DFT results

Formula; Space group; Functional; Remark; E_mix (ref. Cd3Zn2SeTe4 and Cd3Zn2SeS4, both R3m) [meV atom⁻¹]
ordered Cd0.6Zn0.4Se0.2Te0.1S0.7; Pm, no. 6; r2SCAN meta-GGA; doubtful: it includes the strain energy of another functional's geometry; 28.55
ordered Cd0.6Zn0.4Se0.2Te0.5S0.3; Pm, no. 6; r2SCAN meta-GGA; doubtful: it includes the strain energy of another functional's geometry; 33.45